orthorhombic HfCaO$_3$, partner: Ag(111), face: (0 1 0) by r2SCAN+rVV10 -> work of adhesion to Ag(111) (r2SCAN+rVV10) 0.94 J m-2, ratio of work of adhesion to work of cohesion for the interface with Ag(111) (DFT, r2SCAN+rVV10) 0.40